Computed values

1. KCeHgCl₆ [P-31c]: r2SCAN+rVV10 unsigned quadrupole coupling constant (QCC) of Hg 9.66 MHz, highest pure quadrupole resonance frequency of mercury 4.83 MHz
2. La₂Mg₄CuAu [Amm2]: r2SCAN meta-GGA unsigned quadrupole coupling constant (QCC) of Au 427 MHz, highest pure quadrupole resonance frequency of gold 213 MHz
3. BaAu2Br8 [I422]: r2SCAN+rVV10 unsigned quadrupole coupling constant (QCC) of Au 13.0 MHz, highest pure quadrupole resonance frequency of gold 7.20 MHz
4. Ba₄Au [I4₁/amd]: r2SCAN meta-GGA unsigned quadrupole coupling constant (QCC) of Au 447 MHz, highest pure quadrupole resonance frequency of gold 224 MHz
5. Zr₂NiPt₉ [P4/mmm]: r2SCAN meta-GGA unsigned quadrupole coupling constant (QCC) of Ni 4.02 MHz
6. Sc₃HfIr₄ [I4/mmm]: r2SCAN meta-GGA unsigned quadrupole coupling constant (QCC) of Ir 124 MHz, highest pure quadrupole resonance frequency of iridium 62.4 MHz
7. ZnPtIrO6 [P-31c]: r2SCAN meta-GGA unsigned quadrupole coupling constant (QCC) of Ir 134 MHz, highest pure quadrupole resonance frequency of iridium 66.9 MHz
8. Mn₂Co₂Ir₂AlSi [P-4m2]: r2SCAN meta-GGA unsigned quadrupole coupling constant (QCC) of Ir 36.6 MHz, highest pure quadrupole resonance frequency of iridium 20.8 MHz
9. Cs2RbHgCl5 [Cmc21]: r2SCAN+rVV10 unsigned quadrupole coupling constant (QCC) of Hg 93.9 MHz, highest pure quadrupole resonance frequency of mercury 47.6 MHz
10. Ca₂IrGa₃ [P6₃/mmc]: r2SCAN meta-GGA unsigned quadrupole coupling constant (QCC) of Ir 132 MHz, highest pure quadrupole resonance frequency of iridium 66.2 MHz
11. Y3RhIr2Sn3 [P-62m]: r2SCAN meta-GGA unsigned quadrupole coupling constant (QCC) of Ir 883 MHz, highest pure quadrupole resonance frequency of iridium 442 MHz
12. Hf₄PdAu [P4/mmm]: r2SCAN meta-GGA unsigned quadrupole coupling constant (QCC) of Au 293 MHz, highest pure quadrupole resonance frequency of gold 147 MHz